Calculated properties

InGaPAs (P3m1) by PBE → ΔH_f -0.28 eV/atom